We ran r²SCAN+rVV10 on Cd at the In position in orthorhombic Sc2InN3 (space group Pmmm, orthorhombic) (1 of 4 replaced) and found that its substitution energy E_sub is 1.8 eV.
When P2S3 (space group Pmn21) is calculated with rVV10, the average volume per atom is 25 Å³ per atom.
When the (010) surface of Zr6FeCo5 (space group Cmmm) (20.0 Å film) is calculated with DFT-r2SCAN, the magnetization M is 0.4 μ_B/atom.
When a neutral S-on-As antisite (site 1 of 2) in orthorhombic Sc4As3S (space group Cmmm, orthorhombic) (cell size N_atoms = 32) is calculated with DFT-HSE06, the average DOS within approximately ±0.4 eV of the Fermi level is 0.239 states/eV per atom.